Relaxed structures from a DFT study of these cases:
- Fe on In's site with added H near the interface of amorphous HfO2 on amorphous In2O3
- Fe on In's site near the interface of amorphous HfO2 on amorphous In2O3

They can include metastable forms and reference structures, such as a clean host or a free molecule. Learned potentials proposed many of the starting structures, and made any amorphous part.

A periodic cell (FeHf40In51O158, net moment 5 μB), relaxed in r2SCAN:
250
Lattice="11 0 0 0 11 0 0 0 26.2338" pbc="T T T"
O 10.89 9.504 0.018
Hf 7.719 8.165 0.21
O 5.85 9.491 0.245
Hf 5.544 5.519 0.322
O 9.525 7.166 0.264
O 10.996 4.591 0.406
In 9.849 0.253 0.621
O 1.078 0.844 0.572
In 1.797 5.729 0.604
O 3.872 6.502 0.555
O 7.742 0.885 0.739
O 2.724 3.703 0.998
O 2.809 9.682 1.124
In 5.74 0.366 1.383
In 0.769 2.93 1.42
In 4.357 8.328 1.468
O 3.786 1.289 1.592
O 6.491 7.238 1.667
O 8.666 9.354 1.67
O 9.914 2.001 1.882
In 10.705 8.349 1.915
In 7.937 2.877 2.037
O 5.567 4.641 2.099
O 1.485 7.269 2.113
In 2.132 0.159 2.457
O 6.101 2.043 2.633
In 4.187 3.088 2.696
O 1.005 4.77 2.899
O 8.244 4.727 3.052
O 0.199 10.202 3.083
O 5.631 10.161 3.195
O 1.375 1.964 3.292
In 7.488 9.159 3.337
O 4.253 7.508 3.438
In 6.487 5.948 3.462
In 10.146 5.359 3.628
O 9.971 7.476 3.746
In 2.356 6.454 3.811
In 10.291 1.42 3.905
O 8.251 1.978 4.075
O 3.49 4.519 4.181
O 7.121 7.583 4.543
O 2.682 10.55 4.498
In 6.335 0.937 4.553
O 4.341 1.999 4.636
In 1.56 3.615 4.667
O 10.416 3.423 4.751
In 4.241 9.039 4.908
O 7.894 10.418 4.937
In 0.795 9.597 5.058
O 2.241 8.049 5.32
O 6.403 5.002 5.415
In 8.294 3.578 5.487
O 1.25 5.596 5.57
O 10.709 0.473 5.695
O 9.216 5.498 5.682
In 8.921 7.526 5.686
In 4.788 3.706 5.813
In 3.201 0.867 6.123
O 6.687 2.38 6.198
O 5.098 10.68 6.153
O 1.83 2.554 6.437
O 10.349 8.889 6.478
O 4.616 7.908 6.718
In 8.988 10.564 6.663
In 10.739 4.945 7.03
In 2.611 6.719 7.019
O 4.168 5.184 7.24
In 6.014 6.311 7.152
O 7.541 7.868 7.245
O 9.624 3.1 7.419
In 0.323 1.587 7.534
O 4.21 2.33 7.462
O 1.876 10.88 7.579
In 6.005 1.345 7.847
In 5.735 9.298 7.971
O 1.557 5.01 8.137
O 7.405 10.75 8.072
O 10.058 6.45 8.333
O 10.123 0.099 8.4
In 2.958 3.596 8.543
O 7.266 5.151 8.597
O 1.685 7.676 8.602
In 0.366 9.258 8.579
O 4.706 10.942 8.977
In 8.248 7.162 9.141
In 8.691 3.477 9.336
O 5.932 7.656 9.273
O 1.505 2.148 9.358
In 2.668 0.329 9.568
O 6.624 2.38 9.572
In 0.687 6.04 9.732
O 9.571 8.848 9.702
O 10.453 4.326 9.982
In 8.63 10.793 10.008
O 4.032 4.194 10.185
In 6.024 4.466 10.168
O 1.373 9.962 10.407
O 9.313 1.804 10.627
In 5.604 0.79 10.821
O 6.697 9.995 10.817
In 0.348 2.845 11.108
O 7.923 7.318 11.221
Fe 5.635 7.854 11.176
O 3.629 1.101 11.291
O 7.807 4.26 11.303
O 3.682 7.473 11.258
O 1.671 4.755 11.523
O 0.498 7.162 11.461
O 5.736 5.941 11.69
In 9.717 8.273 11.819
In 2.037 8.611 11.827
In 3.651 5.427 11.957
O 9.033 10.283 12.067
In 8.274 2.577 12.424
O 6.704 1.194 12.497
In 7.673 5.877 12.74
O 1.038 1.665 12.778
O 10.219 3.689 12.866
In 3.094 2.208 12.975
In 0.245 5.509 12.969
O 5.804 8.576 13.037
O 4.461 3.712 13.098
In 7.116 10.207 13.104
O 0.229 9.029 13.313
O 9.518 6.786 13.418
O 3.139 9.081 13.529
In 10.252 10.831 13.635
O 9.269 1.605 14.025
O 3.965 6.1 14.127
O 7.207 3.482 14.175
O 1.558 4.038 14.251
O 3.671 1.016 14.576
Hf 0.155 2.669 14.566
O 6.685 6.02 14.56
O 8.796 9.372 14.623
Hf 4.545 8.093 14.658
Hf 5.406 4.307 14.8
O 0.792 6.467 14.781
In 2.247 10.45 14.774
O 6.893 0.345 15.121
Hf 10.471 7.999 15.146
O 0.515 0.565 15.164
Hf 2.45 5.527 15.528
Hf 7.944 2.204 15.619
O 9.693 3.628 15.658
O 6.246 8.461 15.729
O 1.211 8.875 15.722
O 3.599 3.863 15.917
O 3.874 9.767 16.052
Hf 4.933 0.626 16.175
O 9.198 6.522 16.248
O 5.904 2.61 16.256
O 3.385 7.216 16.309
Hf 7.141 6.84 16.438
Hf 8.056 10.056 16.464
O 9.15 0.801 16.574
O 0.922 2.48 16.59
O 5.703 5.359 16.702
O 10.007 9.286 16.873
Hf 9.395 4.737 17.281
Hf 0.114 0.813 17.398
O 1.783 5.088 17.385
Hf 2.309 8.559 17.36
O 8.044 3.226 17.483
O 6.253 10.725 17.471
O 3.663 1.174 17.614
Hf 2.588 3.144 17.644
O 7.779 8.37 17.748
O 1.5 10.43 17.892
Hf 6.25 3.994 18.005
O 0.698 7.507 18.118
O 7.649 5.621 18.246
O 4.413 3.445 18.559
O 10.627 4.476 18.775
Hf 9.952 8.629 18.816
O 8.503 10.369 18.806
O 1.505 1.699 18.949
O 10.084 1.586 19.028
Hf 6.583 9.681 19.118
O 3.186 9.06 19.193
Hf 2.933 0.17 19.369
Hf 1.229 5.849 19.36
O 5.836 7.851 19.386
O 2.142 3.911 19.64
O 3.169 6.279 19.592
O 9.065 7.207 19.888
O 4.974 10.735 19.905
Hf 0.248 2.952 20.13
O 6.141 4.479 20.087
Hf 7.15 6.412 20.211
O 10.518 9.918 20.249
Hf 8.956 0.602 20.415
Hf 4.098 3.683 20.527
Hf 4.038 7.69 20.522
O 7.217 1.803 20.585
O 0.512 7.441 20.639
O 3.676 1.715 20.781
O 7.201 10.246 21.05
O 0.297 4.929 21.182
O 1.945 10.759 21.21
O 9.594 2.496 21.334
O 8.44 5.143 21.287
Hf 5.635 0.783 21.53
O 5.492 6.662 21.524
Hf 0.862 9.111 21.736
Hf 7.461 3.493 21.824
Hf 9.91 6.543 21.833
O 1.103 2.482 21.99
O 3.208 4.731 21.989
O 7.815 7.601 21.986
O 5.385 2.857 22.147
O 2.792 8.068 22.057
O 9.337 0.13 22.364
O 10.024 8.534 22.639
O 4.271 10.934 22.727
Hf 2.485 1.071 22.82
Hf 8.058 9.566 22.877
Hf 1.328 4.458 23.021
O 6.478 4.783 23.204
O 0.647 6.466 23.217
Hf 10.245 1.792 23.276
Hf 6.519 6.801 23.386
O 6.799 0.321 23.511
O 8.222 2.772 23.502
Hf 4.455 4.405 23.619
O 6.177 8.832 23.637
O 0.825 0.602 23.811
O 3.009 2.827 23.82
O 1.167 9.041 23.828
O 9.199 6.293 23.891
O 10.761 3.663 24.001
O 4.591 6.436 24.002
Hf 2.642 7.315 24.02
O 2.511 5.238 24.506
Hf 5.046 10.309 24.534
Hf 10.483 7.88 24.687
O 8.596 9.027 24.798
O 3.151 0.433 24.869
O 3.542 8.922 24.909
O 9.377 1.12 25.01
Hf 7.452 1.774 25.097
In 9.411 4.76 25.324
O 6.9 6.566 25.44
O 4.982 3.901 25.52
O 5.499 1.144 25.574
O 1.291 7.383 25.615
Hf 1.805 10.087 25.569
In 3.548 2.251 25.879
O 7.864 3.592 26.179

A periodic cell (FeHf40In51O158, charge +2, net moment 3 μB), relaxed in r2SCAN:
250
Lattice="11 0 0 0 11 0 0 0 26.2338" pbc="T T T"
O 10.907 9.517 0.029
Hf 5.404 5.516 0.189
Hf 7.737 8.22 0.246
O 9.524 7.218 0.304
O 5.847 9.52 0.256
O 10.956 4.587 0.413
In 9.83 0.251 0.607
O 1.109 0.859 0.555
O 3.795 6.55 0.609
O 7.737 0.905 0.729
In 1.716 5.756 0.74
O 2.725 3.727 0.984
O 2.812 9.705 1.143
In 5.753 0.394 1.391
In 0.778 2.913 1.364
In 4.376 8.367 1.479
O 3.805 1.317 1.594
O 8.68 9.444 1.703
O 9.933 1.997 1.857
O 6.569 7.479 1.852
In 7.964 2.869 1.988
O 5.57 4.725 2.003
In 10.667 8.432 1.952
O 1.417 7.345 2.195
In 2.163 0.191 2.465
O 6.122 2.1 2.627
In 4.224 3.134 2.661
O 1.013 4.83 2.872
O 8.261 4.689 3.082
O 0.218 10.266 3.133
O 5.656 10.218 3.248
O 1.387 2.002 3.273
In 7.445 9.066 3.347
In 6.53 5.95 3.4
O 4.229 7.567 3.456
In 10.151 5.416 3.604
O 9.821 7.518 3.72
In 2.374 6.52 3.836
In 10.329 1.419 3.877
O 8.29 1.931 4.047
O 3.512 4.535 4.155
In 6.391 0.934 4.542
O 2.719 10.596 4.516
O 4.395 1.994 4.634
In 1.579 3.653 4.626
O 10.431 3.463 4.747
O 7.024 7.534 4.675
In 4.267 9.083 4.922
O 7.889 10.325 5.003
In 0.835 9.671 5.096
O 6.426 4.933 5.335
In 8.312 3.597 5.394
O 2.259 8.109 5.377
O 1.275 5.639 5.546
O 10.722 0.531 5.714
O 9.199 5.556 5.676
In 8.91 7.6 5.698
In 4.79 3.702 5.786
In 3.258 0.908 6.131
O 6.782 2.345 6.201
O 5.139 10.69 6.228
O 1.9 2.618 6.417
O 10.368 8.931 6.5
O 4.643 7.933 6.749
In 9.001 10.62 6.686
In 6.083 6.347 6.919
In 10.751 5.01 6.973
In 2.655 6.75 7.027
O 4.22 5.225 7.185
O 7.505 7.947 7.302
In 0.362 1.677 7.492
O 4.269 2.37 7.478
O 9.692 3.173 7.468
O 1.931 10.935 7.581
In 6.082 1.408 7.883
In 5.729 9.358 7.962
O 1.555 5.051 8.118
O 10.067 6.489 8.329
O 7.478 10.788 8.265
O 10.222 0.147 8.374
In 2.979 3.651 8.494
In 0.439 9.289 8.535
O 7.277 5.27 8.559
O 1.748 7.705 8.632
O 4.76 0.037 9.025
In 8.263 7.215 9.13
O 1.503 2.236 9.335
In 8.726 3.602 9.344
O 5.908 7.811 9.408
In 2.675 0.43 9.567
O 6.666 2.482 9.589
In 0.706 6.086 9.714
O 9.628 8.89 9.695
In 8.878 10.94 9.993
O 4.029 4.33 10.13
In 6.022 4.548 10.083
O 10.419 4.465 10.144
O 1.384 10.039 10.38
O 9.382 1.911 10.628
In 5.528 0.851 10.856
In 0.381 2.889 11.113
O 7.785 7.508 11.193
O 3.888 7.751 11.193
Fe 5.664 7.984 11.19
O 6.024 9.733 11.166
O 3.579 1.265 11.294
O 7.736 4.362 11.345
O 1.706 4.801 11.521
O 0.6 7.223 11.455
O 5.684 6.112 11.559
In 9.755 8.295 11.778
In 2.06 8.732 11.814
In 3.676 5.438 11.957
O 8.906 10.24 12
O 6.883 1.057 12.306
In 8.279 2.646 12.427
In 7.565 6.034 12.72
O 0.999 1.637 12.758
O 10.222 3.692 12.896
In 0.226 5.515 12.919
In 3.027 2.294 13.062
O 4.511 3.733 13.076
O 5.909 8.241 13.075
In 7.047 10.1 13.179
O 9.492 6.806 13.303
O 0.238 9.072 13.268
O 3.199 9.154 13.48
In 10.185 10.808 13.609
O 9.26 1.579 14.003
O 3.76 6.18 13.991
O 7.178 3.285 14.186
O 1.619 3.934 14.189
O 6.61 5.858 14.53
O 3.673 0.997 14.569
Hf 0.139 2.628 14.558
O 8.805 9.326 14.59
Hf 4.462 8.042 14.664
Hf 5.446 4.143 14.838
O 0.702 6.349 14.801
In 2.214 10.443 14.765
O 6.875 0.24 15.07
O 0.48 0.527 15.155
Hf 10.445 7.949 15.155
Hf 2.424 5.459 15.494
O 6.231 8.386 15.586
Hf 7.964 2.098 15.655
O 9.671 3.537 15.676
O 1.204 8.817 15.691
O 3.602 3.813 15.885
O 3.831 9.712 16.056
Hf 4.915 0.572 16.19
O 9.112 6.431 16.168
O 5.911 2.509 16.28
O 3.398 7.142 16.287
Hf 7.092 6.765 16.423
Hf 8.036 9.938 16.471
O 9.16 0.673 16.569
O 0.943 2.454 16.564
O 5.706 5.253 16.707
O 9.915 9.025 16.893
Hf 9.367 4.692 17.278
Hf 2.336 8.527 17.346
Hf 0.123 0.811 17.403
O 1.809 5.04 17.37
O 8.047 3.155 17.501
O 6.279 10.714 17.459
O 3.62 1.1 17.598
Hf 2.596 3.098 17.644
O 7.531 8.308 17.691
O 1.405 10.341 17.925
Hf 6.272 3.933 18.052
O 0.763 7.441 18.098
O 7.647 5.576 18.257
O 4.426 3.366 18.549
O 10.632 4.452 18.747
O 8.542 10.231 18.807
O 1.495 1.655 18.937
Hf 10.114 8.593 18.924
O 10.063 1.56 19.003
Hf 6.579 9.634 19.116
O 3.185 9.006 19.192
Hf 1.254 5.804 19.345
Hf 2.922 0.116 19.39
O 5.809 7.833 19.488
O 2.143 3.864 19.618
O 3.189 6.226 19.619
O 9.04 7.237 19.868
O 4.968 10.714 19.881
Hf 0.234 2.926 20.118
O 6.121 4.472 20.097
Hf 7.133 6.402 20.244
O 10.55 9.953 20.323
Hf 8.95 0.555 20.399
Hf 4.092 3.643 20.514
O 7.212 1.781 20.556
O 0.471 7.481 20.592
Hf 4.029 7.637 20.582
O 3.66 1.674 20.782
O 7.198 10.223 21.037
O 0.309 4.932 21.15
O 1.974 10.703 21.222
O 9.589 2.469 21.311
O 8.446 5.128 21.281
Hf 5.634 0.753 21.513
O 5.48 6.623 21.617
Hf 7.47 3.464 21.81
Hf 9.892 6.543 21.841
Hf 0.875 9.092 21.799
O 1.097 2.46 21.969
O 3.207 4.703 21.96
O 7.818 7.574 21.989
O 5.386 2.836 22.126
O 2.766 7.998 22.112
O 9.302 0.124 22.359
O 10.016 8.525 22.663
O 4.276 10.898 22.716
Hf 2.497 1.056 22.808
Hf 8.045 9.554 22.885
Hf 1.319 4.447 22.999
O 6.505 4.744 23.226
O 0.572 6.436 23.228
Hf 10.246 1.761 23.256
O 6.79 0.292 23.495
O 8.23 2.742 23.479
Hf 6.598 6.753 23.456
Hf 4.455 4.379 23.573
O 6.191 8.788 23.668
O 0.825 0.552 23.77
O 3.006 2.808 23.8
O 9.096 6.297 23.91
O 1.171 8.993 23.88
O 10.761 3.639 23.982
Hf 2.652 7.286 24.096
O 4.667 6.364 24.174
O 2.527 5.222 24.44
Hf 5.054 10.293 24.532
Hf 10.468 7.872 24.721
O 3.155 0.421 24.848
O 8.603 9.05 24.817
O 3.55 8.903 24.948
O 9.377 1.104 24.995
Hf 7.445 1.759 25.076
In 9.405 4.714 25.282
O 4.962 3.84 25.478
O 5.497 1.127 25.561
O 6.886 6.589 25.565
O 1.264 7.313 25.639
Hf 1.815 10.097 25.584
In 3.531 2.235 25.866
O 7.875 3.561 26.143

A periodic cell (FeHf40In51O158, charge +1), relaxed in r2SCAN:
250
Lattice="11 0 0 0 11 0 0 0 26.2338" pbc="T T T"
O 10.884 9.506 0.019
Hf 7.722 8.15 0.22
Hf 5.582 5.489 0.327
O 9.525 7.168 0.276
O 5.832 9.477 0.276
O 10.988 4.586 0.415
O 3.893 6.457 0.546
In 9.841 0.255 0.622
O 1.074 0.846 0.576
In 1.805 5.71 0.578
O 7.738 0.889 0.742
O 2.727 3.692 1.002
O 2.79 9.685 1.12
In 5.742 0.353 1.403
In 0.771 2.922 1.415
In 4.314 8.302 1.417
O 3.794 1.284 1.606
O 6.522 7.19 1.654
O 8.67 9.365 1.674
O 9.916 2.001 1.892
In 10.727 8.351 1.903
In 7.938 2.869 2.039
O 5.595 4.619 2.109
O 1.508 7.262 2.094
In 2.14 0.163 2.459
O 6.114 2.032 2.648
In 4.205 3.08 2.703
O 1.011 4.773 2.904
O 8.244 4.69 3.136
O 0.22 10.201 3.094
O 1.383 1.968 3.299
O 5.667 10.191 3.265
O 4.277 7.517 3.411
In 7.522 9.184 3.354
In 6.477 5.964 3.461
In 10.161 5.376 3.623
O 9.982 7.491 3.737
In 2.38 6.461 3.794
In 10.311 1.431 3.917
O 8.271 1.958 4.083
O 3.513 4.52 4.18
O 7.127 7.597 4.537
O 2.726 10.566 4.511
In 6.372 0.945 4.579
O 4.386 2 4.663
In 1.579 3.628 4.661
O 10.43 3.437 4.786
In 4.285 9.052 4.889
O 7.918 10.401 5.003
In 0.829 9.612 5.054
O 2.271 8.062 5.305
In 8.292 3.624 5.426
O 6.407 5.022 5.422
O 1.278 5.616 5.564
O 10.74 0.489 5.71
O 9.226 5.536 5.685
In 8.934 7.566 5.669
In 4.805 3.713 5.825
In 3.255 0.878 6.141
O 6.741 2.397 6.221
O 5.154 10.691 6.232
O 1.899 2.582 6.429
O 10.388 8.901 6.493
O 4.632 7.92 6.703
In 9.023 10.576 6.704
In 10.755 4.989 7.007
In 2.64 6.733 6.999
In 6.031 6.338 7.142
O 4.186 5.197 7.242
O 7.551 7.925 7.229
In 0.368 1.654 7.504
O 4.257 2.344 7.502
O 9.694 3.144 7.476
O 1.939 10.915 7.598
In 6.074 1.385 7.887
In 5.733 9.313 7.989
O 1.558 5.028 8.135
O 7.485 10.78 8.239
O 10.231 0.128 8.387
O 10.062 6.47 8.356
In 2.996 3.646 8.537
In 0.445 9.277 8.543
O 7.306 5.182 8.588
O 1.743 7.69 8.606
O 4.768 10.987 9.041
In 8.242 7.22 9.117
O 5.959 7.657 9.266
O 1.519 2.214 9.353
In 8.738 3.583 9.353
In 2.687 0.411 9.575
O 6.65 2.419 9.624
In 0.717 6.077 9.725
O 9.622 8.884 9.695
In 8.851 10.916 9.992
O 10.457 4.43 10.117
O 4.053 4.292 10.176
In 6.045 4.525 10.15
O 1.411 10.003 10.385
O 9.382 1.882 10.632
In 5.565 0.801 10.848
O 6.187 9.639 11.023
In 0.386 2.88 11.119
O 3.91 7.617 11.134
O 7.77 7.478 11.194
Fe 5.737 7.953 11.172
O 3.614 1.196 11.307
O 7.8 4.329 11.334
O 0.588 7.234 11.45
O 1.735 4.831 11.537
O 5.756 6.054 11.645
In 2.153 8.646 11.734
In 9.745 8.295 11.778
In 3.712 5.491 11.968
O 8.891 10.24 12.007
O 6.849 1.04 12.352
In 8.268 2.619 12.42
In 7.61 5.99 12.735
O 1.036 1.671 12.76
O 10.229 3.696 12.885
In 0.248 5.516 12.931
In 3.057 2.293 13.026
O 4.505 3.737 13.077
O 5.837 8.345 13.129
In 7.023 10.087 13.194
O 9.506 6.799 13.307
O 0.164 9.061 13.312
O 3.139 9.082 13.482
In 10.129 10.803 13.644
O 9.246 1.602 14
O 3.92 6.11 14.105
O 7.151 3.353 14.156
O 1.591 3.986 14.22
O 3.649 1.008 14.559
Hf 0.142 2.647 14.553
O 6.72 5.908 14.595
O 8.726 9.338 14.603
Hf 4.493 8.072 14.69
In 2.199 10.444 14.719
Hf 5.413 4.249 14.825
O 0.743 6.418 14.775
O 6.848 0.3 15.097
O 0.469 0.545 15.135
Hf 10.457 7.986 15.133
Hf 2.425 5.492 15.519
Hf 7.929 2.167 15.631
O 9.667 3.585 15.653
O 6.206 8.411 15.75
O 1.199 8.85 15.686
O 3.589 3.84 15.908
O 3.826 9.752 16.022
Hf 4.892 0.602 16.175
O 9.174 6.492 16.219
O 5.89 2.573 16.271
O 3.349 7.182 16.315
Hf 7.12 6.801 16.459
Hf 8.022 10.015 16.474
O 9.127 0.753 16.552
O 0.919 2.459 16.57
O 5.679 5.326 16.723
O 9.974 9.233 16.84
Hf 9.38 4.714 17.27
Hf 0.096 0.808 17.389
O 1.759 5.059 17.37
Hf 2.276 8.548 17.351
O 8.03 3.202 17.481
O 6.224 10.696 17.462
O 3.633 1.148 17.612
Hf 2.571 3.125 17.65
O 7.765 8.341 17.753
O 1.455 10.41 17.886
Hf 6.241 3.966 18.026
O 0.675 7.488 18.098
O 7.645 5.596 18.25
O 4.399 3.414 18.561
O 10.61 4.459 18.765
Hf 9.934 8.61 18.811
O 8.483 10.351 18.79
O 1.486 1.687 18.94
O 10.062 1.573 19.015
Hf 6.56 9.667 19.124
O 3.166 9.052 19.171
Hf 2.909 0.154 19.374
Hf 1.209 5.835 19.353
O 5.818 7.837 19.374
O 2.126 3.898 19.636
O 3.145 6.272 19.576
O 9.045 7.202 19.891
O 4.954 10.716 19.91
Hf 0.228 2.94 20.128
O 6.12 4.469 20.091
Hf 7.134 6.402 20.217
O 10.494 9.907 20.242
Hf 8.942 0.586 20.41
Hf 4.082 3.665 20.529
Hf 4.016 7.681 20.507
O 7.201 1.793 20.582
O 0.49 7.432 20.621
O 3.658 1.697 20.783
O 7.191 10.235 21.048
O 0.28 4.916 21.174
O 1.923 10.749 21.207
O 9.58 2.477 21.331
O 8.427 5.13 21.283
Hf 5.623 0.772 21.533
O 5.471 6.663 21.512
Hf 0.843 9.098 21.729
Hf 7.445 3.483 21.827
Hf 9.898 6.53 21.832
O 1.089 2.47 21.986
O 3.195 4.722 21.985
O 7.8 7.585 21.992
O 2.774 8.068 22.042
O 5.37 2.844 22.148
O 9.326 0.119 22.363
O 10.011 8.521 22.635
O 4.258 10.923 22.732
Hf 2.474 1.066 22.82
Hf 8.049 9.556 22.881
Hf 1.319 4.448 23.015
O 6.458 4.783 23.194
O 0.654 6.463 23.196
Hf 10.235 1.781 23.275
Hf 6.482 6.804 23.38
O 6.788 0.322 23.512
O 8.213 2.778 23.51
Hf 4.439 4.398 23.62
O 6.165 8.835 23.641
O 0.817 0.596 23.821
O 2.997 2.82 23.818
O 1.154 9.037 23.823
O 9.22 6.279 23.897
O 10.758 3.65 24.001
O 4.561 6.436 23.978
Hf 2.623 7.311 24.006
O 2.496 5.229 24.509
Hf 5.033 10.307 24.538
Hf 10.474 7.873 24.685
O 8.589 9.017 24.8
O 3.146 0.433 24.871
O 3.528 8.914 24.916
O 9.363 1.119 25.012
Hf 7.438 1.771 25.098
In 9.412 4.739 25.318
O 6.892 6.569 25.422
O 4.986 3.886 25.514
O 5.494 1.128 25.588
O 1.28 7.372 25.61
Hf 1.79 10.092 25.558
In 3.549 2.244 25.883
O 7.846 3.606 26.192

A periodic cell (FeHf40In51O158, charge +1, net moment 4 μB), relaxed in r2SCAN:
250
Lattice="11 0 0 0 11 0 0 0 26.2338" pbc="T T T"
O 10.905 9.509 0.023
Hf 5.424 5.504 0.209
Hf 7.741 8.209 0.237
O 5.853 9.51 0.245
O 9.53 7.201 0.289
O 10.977 4.59 0.402
In 9.841 0.248 0.605
O 1.109 0.851 0.554
O 3.816 6.541 0.614
O 7.743 0.896 0.73
In 1.738 5.759 0.712
O 2.736 3.718 0.982
O 2.823 9.694 1.13
In 5.76 0.382 1.387
In 0.785 2.917 1.369
In 4.388 8.361 1.49
O 3.81 1.305 1.591
O 8.683 9.424 1.697
O 6.566 7.456 1.837
O 9.936 1.998 1.851
In 10.675 8.415 1.947
In 7.967 2.872 1.996
O 5.582 4.708 2.016
O 1.431 7.335 2.182
In 2.164 0.177 2.456
O 6.127 2.086 2.622
In 4.227 3.12 2.664
O 1.025 4.822 2.867
O 8.285 4.716 3.014
O 0.221 10.253 3.117
O 5.661 10.201 3.231
O 1.395 1.992 3.264
In 7.455 9.06 3.347
In 6.56 5.934 3.406
O 4.233 7.561 3.461
In 10.161 5.401 3.607
O 9.847 7.509 3.726
In 2.376 6.508 3.832
In 10.33 1.418 3.869
O 8.291 1.95 4.052
O 3.522 4.524 4.154
In 6.392 0.928 4.541
O 2.719 10.586 4.509
O 4.401 1.982 4.63
In 1.587 3.643 4.623
O 10.442 3.45 4.727
O 7.051 7.526 4.666
In 4.265 9.069 4.935
O 7.893 10.34 4.983
In 0.834 9.662 5.088
O 6.45 4.915 5.338
O 2.26 8.098 5.372
In 8.343 3.563 5.461
O 1.282 5.625 5.543
O 10.723 0.523 5.697
O 9.217 5.533 5.669
In 8.926 7.574 5.713
In 4.804 3.689 5.786
In 3.26 0.891 6.132
O 6.779 2.321 6.21
O 5.134 10.668 6.223
O 1.899 2.599 6.402
O 10.364 8.934 6.484
In 8.997 10.615 6.678
O 4.651 7.914 6.754
In 6.091 6.323 6.941
In 10.768 5.001 6.99
In 2.667 6.74 7.029
O 4.231 5.209 7.181
O 7.509 7.925 7.306
O 9.665 3.163 7.425
In 0.37 1.669 7.484
O 4.264 2.358 7.467
O 1.926 10.918 7.576
In 6.069 1.392 7.895
In 5.73 9.332 7.993
O 1.584 5.042 8.115
O 7.47 10.776 8.248
O 10.102 6.513 8.291
O 10.212 0.165 8.352
In 2.999 3.637 8.518
O 7.277 5.253 8.548
In 0.434 9.286 8.534
O 1.744 7.704 8.61
O 4.747 0.023 9.024
In 8.298 7.196 9.126
O 1.512 2.219 9.326
In 8.705 3.569 9.332
O 5.892 7.813 9.452
In 2.662 0.403 9.579
O 6.661 2.474 9.587
In 0.726 6.081 9.712
O 9.631 8.921 9.662
O 10.443 4.424 10.028
In 8.873 10.931 9.979
O 4.046 4.308 10.145
In 6.033 4.577 10.116
O 1.372 10.017 10.392
O 9.381 1.897 10.621
In 5.526 0.833 10.865
In 0.376 2.906 11.101
O 8.01 7.36 11.17
Fe 5.608 8 11.237
O 6.081 9.764 11.183
O 3.571 1.241 11.299
O 7.775 4.343 11.317
O 3.651 7.513 11.283
O 1.688 4.759 11.531
O 0.534 7.181 11.453
O 5.735 6.097 11.614
In 9.77 8.302 11.777
In 2.04 8.674 11.827
In 3.666 5.472 11.954
O 8.92 10.256 11.993
O 6.861 1.088 12.33
In 8.268 2.645 12.415
In 7.631 6.012 12.721
O 0.98 1.658 12.76
O 10.209 3.714 12.876
In 0.229 5.526 12.938
In 3.014 2.299 13.043
O 4.481 3.735 13.063
O 5.893 8.278 13.122
In 7.053 10.123 13.166
O 0.241 9.09 13.269
O 9.525 6.841 13.407
O 3.191 9.12 13.521
In 10.193 10.84 13.585
O 9.244 1.604 14
O 3.959 6.08 14.14
O 7.136 3.338 14.153
O 1.59 3.967 14.222
O 3.645 1.016 14.571
Hf 0.123 2.651 14.559
O 6.758 5.885 14.584
O 8.775 9.368 14.583
Hf 4.48 8.059 14.712
Hf 5.407 4.253 14.804
O 0.779 6.421 14.768
In 2.213 10.443 14.767
O 6.847 0.288 15.077
O 0.472 0.545 15.147
Hf 10.449 7.971 15.132
Hf 2.438 5.48 15.524
Hf 7.926 2.166 15.626
O 9.653 3.596 15.651
O 6.221 8.401 15.711
O 1.199 8.836 15.697
O 3.589 3.82 15.906
O 3.835 9.747 16.071
Hf 4.896 0.603 16.18
O 9.197 6.496 16.247
O 5.893 2.566 16.276
O 3.354 7.183 16.317
Hf 7.133 6.789 16.442
Hf 8.032 10.013 16.454
O 9.124 0.752 16.555
O 0.899 2.465 16.579
O 5.681 5.327 16.705
O 9.969 9.219 16.844
Hf 9.38 4.708 17.286
Hf 0.095 0.796 17.386
O 1.776 5.059 17.38
Hf 2.275 8.538 17.37
O 6.242 10.695 17.449
O 8.03 3.196 17.486
O 3.632 1.145 17.614
Hf 2.571 3.11 17.646
O 7.738 8.335 17.74
O 1.466 10.4 17.883
Hf 6.24 3.968 18.015
O 0.68 7.481 18.131
O 7.64 5.594 18.247
O 4.4 3.413 18.55
O 10.618 4.451 18.773
Hf 9.928 8.598 18.811
O 8.489 10.33 18.787
O 1.485 1.667 18.939
O 10.063 1.558 19.01
Hf 6.562 9.65 19.11
O 3.157 9.021 19.208
Hf 2.911 0.133 19.375
Hf 1.221 5.821 19.371
O 5.819 7.823 19.419
O 2.128 3.877 19.633
O 3.164 6.244 19.609
O 9.051 7.182 19.888
O 4.958 10.711 19.885
Hf 0.232 2.922 20.124
O 6.118 4.467 20.089
Hf 7.131 6.391 20.237
O 10.502 9.878 20.244
Hf 8.941 0.569 20.399
Hf 4.081 3.648 20.515
O 7.203 1.773 20.566
Hf 4.027 7.65 20.554
O 0.509 7.403 20.666
O 3.656 1.679 20.779
O 7.188 10.213 21.035
O 0.291 4.901 21.18
O 1.931 10.719 21.208
O 9.58 2.464 21.317
O 8.431 5.115 21.29
Hf 5.623 0.751 21.517
O 5.485 6.644 21.59
Hf 0.85 9.077 21.749
Hf 7.456 3.458 21.811
Hf 9.892 6.52 21.844
O 1.088 2.448 21.982
O 3.201 4.708 21.97
O 7.814 7.574 21.986
O 5.376 2.831 22.132
O 2.78 8.008 22.094
O 9.326 0.101 22.346
O 10.016 8.51 22.652
O 4.264 10.889 22.712
Hf 2.482 1.041 22.81
Hf 8.048 9.543 22.874
Hf 1.315 4.431 23.02
O 6.489 4.743 23.218
Hf 10.241 1.753 23.259
O 0.566 6.412 23.267
Hf 6.59 6.752 23.444
O 6.787 0.288 23.487
O 8.221 2.732 23.478
Hf 4.448 4.375 23.583
O 6.192 8.785 23.663
O 0.822 0.558 23.798
O 2.994 2.802 23.804
O 1.168 8.994 23.846
O 9.088 6.288 23.907
O 10.752 3.625 23.997
O 4.656 6.368 24.144
Hf 2.653 7.285 24.066
O 2.526 5.219 24.462
Hf 5.053 10.285 24.527
Hf 10.476 7.864 24.707
O 3.156 0.409 24.849
O 8.605 9.038 24.806
O 3.551 8.896 24.927
O 9.368 1.086 24.99
Hf 7.444 1.754 25.078
In 9.407 4.724 25.295
O 4.964 3.839 25.485
O 5.499 1.12 25.559
O 6.884 6.582 25.552
O 1.287 7.348 25.636
Hf 1.814 10.074 25.571
In 3.53 2.223 25.867
O 7.877 3.556 26.141
